Task: estimate the r²SCAN result for Ir2Si(100) in Pnma, orthorhombic (terminated by Si over Ir).
Answer: vertical relaxation of surface silicon (negative towards the centre of the slab) -0.32 Å

Task: estimate the r2SCAN with HSE06 band edges result for an In-on-Ba antisite in double perovskite Ba2InTaO6 (remark: further charges may be stable).
Answer: transition level (+1/−1) above Ev 2.44 eV, transition level (+1/−1) below Ec 3.44 eV, transition level (−1/−3) above Ev 5.20 eV and transition level (−1/−3) below Ec 0.68 eV